DFT results

MgZnSe2 (P-6m2); PBEsol+D3(BJ) (remark: without LO-TO splitting); highest Γ-point phonon frequency 335 1/cm